crystal, symmetry, method, total magnetic moment per atom [μB per atom]
trigonal Mg2SrAs2, "P-3m1, No. 164", r²SCAN, 0.00